{"formula": "TaIrSi", "sg": "Pnma", "case": "neutral C interstitial, 24-atom cell", "xc": "BLYP", "density of states within about 0.4 eV of the Fermi level [states/eV per atom]": 0.352}
{"formula": "Hf5S4Se6", "sg": "P-1", "case": "Te substituting for S (site 2 of 2), 1 in 8", "xc": "PET-OMat-S+D3(BJ) (machine-learned potential)", "substitution energy [eV]": 1.45}
{"formula": "FePt2", "sg": "I4_1/amd", "case": "(001) slab, 23.0 Å thick", "xc": "PET-OMat-S (machine-learned potential)", "surface energy [J/m2]": 2.27}
{"formula": "RaBiO2I", "sg": "Cmcm", "case": "(100) slab, 12.3 Å thick", "xc": "HSE06 hybrid DFT", "computed smallest direct gap [eV]": 2.382}
{"formula": "U2Ni3Al", "sg": "P6_3/mmc", "case": "(10-10) slab, 4.5 Å thick", "xc": "DFT (PBEsol)", "work function [eV]": 3.51}
{"formula": "La2RhSi3", "sg": "P6/mmm", "case": "substitutional germanium impurity at the silicon site, 1 of 12 replaced", "xc": "optB88-vdW", "density of states within about 0.4 eV of the Fermi level [states/eV per atom]": 0.462}
{"formula": "Na2LaYSe4", "sg": "P2/m", "case": "neutral sodium vacancy defect (site 2 of 2), 32-site supercell", "xc": "r2SCAN meta-GGA", "remark": "doubtful: the moment doesn't fit the electron count, so bands are partly filled on this k-mesh", "net spin moment of the cell [μB]": 0.778, "largest spin moment on one atom [μB]": 0.080}
{"formula": "YNiAu", "sg": "P2_1/c", "xc": "HISS", "density of states within about 0.4 eV of the Fermi level [states/eV per atom]": 0.451}
{"formula": "Zr2Pd9Zn", "sg": "P4/mmm", "xc": "r2SCAN meta-GGA", "lattice constant a [Å]": 3.989, "lattice constant c [Å]": 11.72}
{"formula": "SrRh2B2", "sg": "Fddd", "case": "(010) slab, 7.0 Å thick", "xc": "PBEsol+DMFT", "largest lasting moment of a d shell in the paramagnet [μB]": 0.040, "largest instantaneous moment of a d shell [μB]": 1.210, "mass enhancement of the quasiparticles": 1.037}
{"formula": "BaSrPdAg", "sg": "F-43m", "case": "(110) surface, 16.2 Å film", "xc": "DFT-LDA", "remark": "doubtful: it includes the strain energy of another functional's geometry", "surface energy [J/m2]": 0.56}
{"formula": "YZrAs", "sg": "P4/nmm", "case": "(100) surface, 8.1 Å film", "xc": "DFT (PBEsol)", "work function [eV]": 3.57}